Calculated properties

Si (Fd-3m, #227), 90° Shockley partial dislocation with an Ga interstitial, Burgers vector 1/6⟨112⟩, line along ⟨110⟩, glide plane (111), core structure: glide set, with the double-period reconstruction, one defect per 15.4 Å of line by r2SCAN -> distance from Ga to its nearest atom (at the core, charge +1) 2.64 Å, Löwdin charge of Ga (at the core, charge +1) 0.02 e, distance of its best site from the core's centre (charge +1) 1.8 Å, excess Voronoi volume of its best site in the clean core (charge +1) 3.4 %
SiC (P6<sub>3</sub>mc, #186), Ga substituting for Si at the 90° Si-core basal Shockley partial, 4H polytype, Burgers vector 1/3⟨1-100⟩, line along ⟨11-20⟩, glide plane (0001), core structure: glide set, with the single-period reconstruction, one defect per 12.3 Å of line by r2SCAN -> distance from Ga to its nearest atom (at the core, charge -1) 2.02 Å, Löwdin charge of Ga (at the core, charge -1) 0.54 e, distance of its best site from the core's centre (charge -1) 2.4 Å, excess Voronoi volume of its best site in the clean core (charge -1) 6.2 %
AlSb (F-43m, #216), gallium on the aluminum sublattice at the Sb-core 30° Shockley partial dislocation, Burgers vector 1/6⟨112⟩, line along ⟨110⟩, glide plane (111), core structure: glide set, with its core atoms paired along the line, one defect per 17.5 Å of line by r2SCAN -> distance from Ga to its nearest atom (at the core, charge 0) 2.62 Å, Löwdin charge of Ga (at the core, charge 0) -0.18 e, distance of its best site from the core's centre (charge 0) 3.7 Å, excess Voronoi volume of its best site in the clean core (charge 0) -0.3 %